{"compound": "diamond cubic Si", "space_group": "Fd-3m", "system": "Cu on Si's site, charge -1", "method": "r2SCAN", "remark": "rough, as its electronic state depends on the k-points; sensitive to a small gap between the defect's levels", "Cu–Si stretching force constant for the nearest Si atom [eV/Å²]": 6.1, "Cu–Si stretching force constant for the 2nd to 3rd nearest Si atoms [eV/Å²]": 5.7, "spring constant along the line from copper to the 4th closest silicon atom [eV/Å²]": 5.1}